Simulation summary

We ran PET-OMat-S+D3(BJ) (machine-learned potential) on ZnSiN2 (space group R3m) and found that its bulk modulus is 174 GPa.